Within r²SCAN, wurtzite GaN with 25% Mg and 25% Ti on the cation sublattice (fully relaxed, single Ga₂₄Mg₁₂Ti₁₂N₄₈ SQS) (remark: the same calculation in r2SCAN+rVV10 missed its lab check) is found to have an optical dielectric constant normal to the c-axis of 5.84 and a high-frequency dielectric constant parallel to the c axis of 6.05.
Within LDA, the wurtzite polymorph of GaN ((0001) film, biaxial in-plane strain of -2%) (remark: the same calculation in r2SCAN+rVV10 missed its lab check) is found to have an optical dielectric constant normal to the c-axis of 5.49 and a high-frequency dielectric constant parallel to the c axis of 5.84.
wurtzite GaN with 8.33% Zn and 8.33% Si on the cation sublattice (film orientation (0001), 0% biaxial strain, Ga₄₀Zn₄Si₄N₄₈ simulation cell, one quasi-random structure) was studied in r²SCAN (remark: the same calculation in r2SCAN+rVV10 missed its lab check), where its optical dielectric constant normal to the c-axis equals 5.34 and its high-frequency dielectric constant parallel to the c axis equals 5.53.
Within HSE, wurtzite AlN with 16.7% Er on the cation sublattice (fully relaxed, single Al₄₀Er₈N₄₈ SQS) (remark: the same calculation in r2SCAN+rVV10 missed its lab check) is found to have an optical dielectric constant normal to the c-axis of 4.55 and a high-frequency dielectric constant parallel to the c axis of 4.70.
wurtzite AlN with 8.33% Nd on the cation sublattice (fully relaxed, single Al₄₄Nd₄N₄₈ SQS) was studied in r2SCAN+rVV10 (remark: this method missed its lab check), where its optical dielectric constant normal to the c-axis equals 4.62 and its high-frequency dielectric constant parallel to the c axis equals 4.76.
Within r²SCAN, wurtzite AlN with Sr on 25% of the cation sites and Ti on 25% of the cation sites (stress-free, one quasi-random Al24Sr12Ti12N48 cell) (remark: the same calculation in r2SCAN+rVV10 missed its lab check) is found to have an optical dielectric constant normal to the c-axis of 5.68 and a high-frequency dielectric constant parallel to the c axis of 5.71.
wurtzite AlN with 8.33% Mg and 8.33% Si on the cation sublattice (film orientation (0001), -3% biaxial strain, Al₄₀Mg₄Si₄N₄₈ simulation cell, one quasi-random structure) was studied in r2SCAN+rVV10 (remark: this method missed its lab check), where its optical dielectric constant normal to the c-axis equals 4.15 and its high-frequency dielectric constant parallel to the c axis equals 4.43.
wurtzite GaN with 16.7% Zn and 16.7% Ti on the cation sublattice (fully relaxed, single Ga₃₂Zn₈Ti₈N₄₈ SQS) was studied in LDA (remark: the same calculation in r2SCAN+rVV10 missed its lab check), where its optical dielectric constant normal to the c-axis equals 6.66 and its high-frequency dielectric constant parallel to the c axis equals 6.97.
wurtzite Al₀.₇₅Sc₀.₂₅N doped with Zr (6.25% of cation sites), charge-compensated by cation vacancies (2.08% of cation sites) (film orientation (0001), 0% biaxial strain, Al₃₂Sc₁₂Zr₃N₄₈ simulation cell, one quasi-random structure) was studied in r2SCAN+rVV10 (remark: this method missed its lab check), where its optical dielectric constant normal to the c-axis equals 5.04 and its high-frequency dielectric constant parallel to the c axis equals 5.32.
wurtzite-structure GaN with an overall cation-site Sc fraction of 25% and the dopants filling adjacent cation layers along c in turn (relaxed lattice, Ga₃₆Sc₁₂N₄₈ simulation cell) was studied in LDA (remark: the same calculation in r2SCAN+rVV10 missed its lab check), where its optical dielectric constant normal to the c-axis equals 6.18 and its high-frequency dielectric constant parallel to the c axis equals 6.14.
wurtzite AlN with Sc on 16.7% of the cation sites ((0001) film at +1% biaxial strain, one quasi-random Al40Sc8N48 cell) was studied in r2SCAN+rVV10 (remark: this method missed its lab check), where its optical dielectric constant normal to the c-axis equals 4.61 and its high-frequency dielectric constant parallel to the c axis equals 4.83.
wurtzite GaN with 25% Er on the cation sublattice (fully relaxed, single Ga₃₆Er₁₂N₄₈ SQS) was studied in GGA-PBEsol (remark: the same calculation in r2SCAN+rVV10 missed its lab check), where its optical dielectric constant normal to the c-axis equals 6.36 and its high-frequency dielectric constant parallel to the c axis equals 6.49.
Within GGA-PBEsol, wurtzite Zn₀.₆₇Mg₀.₃₃O with 8.33% Be on the cation sublattice (fully relaxed, single Zn₂₈Mg₁₆Be₄O₄₈ SQS) (remark: the same calculation in r2SCAN+rVV10 missed its lab check) is found to have an optical dielectric constant normal to the c-axis of 3.95 and a high-frequency dielectric constant parallel to the c axis of 4.03.
wurtzite GaN with 4.17% Be and 4.17% Sn on the cation sublattice (fully relaxed, single Ga₄₄Be₂Sn₂N₄₈ SQS) was studied in GGA-PBEsol (remark: the same calculation in r2SCAN+rVV10 missed its lab check), where its optical dielectric constant normal to the c-axis equals 5.94 and its high-frequency dielectric constant parallel to the c axis equals 6.14.
layer-ordered wurtzite AlN with In on 8.33% of cation sites, all in every second (0001) cation layer (relaxed lattice, Al₄₄In₄N₄₈ simulation cell) was studied in r²SCAN (remark: the same calculation in r2SCAN+rVV10 missed its lab check), where its optical dielectric constant normal to the c-axis equals 4.37 and its high-frequency dielectric constant parallel to the c axis equals 4.57.
Within r2SCAN+rVV10, wurtzite GaN with 25% Sc on the cation sublattice (fully relaxed, single Ga₃₆Sc₁₂N₄₈ SQS) (remark: this method missed its lab check) is found to have an optical dielectric constant normal to the c-axis of 5.67 and a high-frequency dielectric constant parallel to the c axis of 5.83.
wurtzite AlN with Mg on 25% of the cation sites and Ge on 25% of the cation sites (stress-free, one quasi-random Al24Mg12Ge12N48 cell) was studied in r2SCAN+rVV10 (remark: this method missed its lab check), where its optical dielectric constant normal to the c-axis equals 4.57 and its high-frequency dielectric constant parallel to the c axis equals 4.74.
Within r2SCAN+rVV10, wurtzite ZnO with 25% Ca on the cation sublattice (fully relaxed, single Zn₃₆Ca₁₂O₄₈ SQS) (remark: this method missed its lab check) is found to have an optical dielectric constant normal to the c-axis of 3.94 and a high-frequency dielectric constant parallel to the c axis of 3.95.
Within r²SCAN, wurtzite GaN with 8.33% Lu on the cation sublattice (film orientation (0001), -1% biaxial strain, Ga₄₄Lu₄N₄₈ simulation cell, one quasi-random structure) (remark: the same calculation in r2SCAN+rVV10 missed its lab check) is found to have an optical dielectric constant normal to the c-axis of 5.45 and a high-frequency dielectric constant parallel to the c axis of 5.67.
B4 Al₀.₇₅Sc₀.₂₅N with 2.08% cation deficiency and 2.08% nitrogen deficiency in the form of charge-compensating vacancies (fully relaxed, single Al₃₅Sc₁₂N₄₇ SQS) was studied in LDA (remark: the same calculation in r2SCAN+rVV10 missed its lab check), where its optical dielectric constant normal to the c-axis equals 5.21 and its high-frequency dielectric constant parallel to the c axis equals 5.56.
wurtzite GaN with 8.33% Gd on the cation sublattice (film orientation (0001), -3% biaxial strain, Ga₄₄Gd₄N₄₈ simulation cell, one quasi-random structure) was studied in LDA (remark: the same calculation in r2SCAN+rVV10 missed its lab check), where its optical dielectric constant normal to the c-axis equals 5.81 and its high-frequency dielectric constant parallel to the c axis equals 6.18.
wurtzite AlN with Y on 8.33% of the cation sites ((0001) film at -2% biaxial strain, one quasi-random Al44Y4N48 cell) was studied in r²SCAN (remark: the same calculation in r2SCAN+rVV10 missed its lab check), where its optical dielectric constant normal to the c-axis equals 4.41 and its high-frequency dielectric constant parallel to the c axis equals 4.62.
Within GGA-PBEsol, wurtzite GaN with Zn on 8.33% of the cation sites and Nb on 4.17% of the cation sites (stress-free, one quasi-random Ga42Zn4Nb2N48 cell) (remark: the same calculation in r2SCAN+rVV10 missed its lab check) is found to have an optical dielectric constant normal to the c-axis of 6.19 and a high-frequency dielectric constant parallel to the c axis of 6.40.
wurtzite Al0.75Sc0.25N with Zn on 6.25% of the cation sites and compensating vacancies on 2.08% of the N sites (stress-free, one quasi-random Al33Sc12Zn3N47 cell) was studied in r²SCAN (remark: the same calculation in r2SCAN+rVV10 missed its lab check), where its optical dielectric constant normal to the c-axis equals 4.89 and its high-frequency dielectric constant parallel to the c axis equals 5.13.
wurtzite Al₀.₇₅Sc₀.₂₅N with 4.17% Zn and 4.17% Si on the cation sublattice (fully relaxed, single Al₃₂Sc₁₂Si₂Zn₂N₄₈ SQS) was studied in HSE (remark: the same calculation in r2SCAN+rVV10 missed its lab check), where its optical dielectric constant normal to the c-axis equals 4.66 and its high-frequency dielectric constant parallel to the c axis equals 4.86.
Within GGA-PBEsol, wurtzite AlN with 25% Be and 25% Sn on the cation sublattice (fully relaxed, single Al₂₄Be₁₂Sn₁₂N₄₈ SQS) (remark: the same calculation in r2SCAN+rVV10 missed its lab check) is found to have an optical dielectric constant normal to the c-axis of 5.66 and a high-frequency dielectric constant parallel to the c axis of 5.90.
Within r2SCAN+rVV10, wurtzite GaN with 33.3% Sc on the cation sublattice (film orientation (0001), -3% biaxial strain, Ga₃₂Sc₁₆N₄₈ simulation cell, one quasi-random structure) (remark: this method missed its lab check) is found to have an optical dielectric constant normal to the c-axis of 5.68 and a high-frequency dielectric constant parallel to the c axis of 5.90.
wurtzite ZnO with Be on 8.33% of the cation sites (stress-free, one quasi-random Zn44Be4O48 cell) was studied in r2SCAN+rVV10 (remark: this method missed its lab check), where its optical dielectric constant normal to the c-axis equals 4.18 and its high-frequency dielectric constant parallel to the c axis equals 4.25.
wurtzite AlN with 16.7% Zn and 8.33% Ta on the cation sublattice (fully relaxed, single Al₃₆Zn₈Ta₄N₄₈ SQS) was studied in r2SCAN+rVV10 (remark: this method missed its lab check), where its optical dielectric constant normal to the c-axis equals 4.83 and its high-frequency dielectric constant parallel to the c axis equals 5.11.
Within GGA-PBEsol, wurtzite AlN with Gd on 33.3% of the cation sites ((0001) film at +3% biaxial strain, one quasi-random Al32Gd16N48 cell) (remark: the same calculation in r2SCAN+rVV10 missed its lab check) is found to have an optical dielectric constant normal to the c-axis of 5.97 and a high-frequency dielectric constant parallel to the c axis of 6.08.
Within r2SCAN+rVV10, wurtzite Al₀.₆₇Sc₀.₃₃N with 16.7% Ga on the cation sublattice (fully relaxed, single Al₂₄Sc₁₆Ga₈N₄₈ SQS) (remark: this method missed its lab check) is found to have an optical dielectric constant normal to the c-axis of 5.16 and a high-frequency dielectric constant parallel to the c axis of 5.39.
wurtzite AlN with 16.7% Mg and 16.7% Ti on the cation sublattice (film orientation (0001), -1% biaxial strain, Al₃₂Mg₈Ti₈N₄₈ simulation cell, one quasi-random structure) was studied in GGA-PBEsol (remark: the same calculation in r2SCAN+rVV10 missed its lab check), where its optical dielectric constant normal to the c-axis equals 5.39 and its high-frequency dielectric constant parallel to the c axis equals 5.76.